{"compound": "FeInBr3", "space_group": "Pnma", "method": "r2SCAN+U+rVV10", "largest atomic moment [μB]": 3.60, "magnetisation [T]": 0.00, "lead of parallel spins over the best other order [meV per magnetic atom]": -2}
{"compound": "Li3 O2 Rb1", "space_group": "C2/m, no. 12", "method": "HSE06", "computed band gap [eV]": 4.66}
{"compound": "spinel Lu2MnS4", "method": "PBEsol+DMFT at 600 K", "magnetic ions' share of the states at the poorer edge of that gap [%]": 1}
{"compound": "Mn1 Rh2 Ti1", "space_group": "Fm-3m, no. 225", "method": "r2SCAN", "volume [Å³ per atom]": 14.3}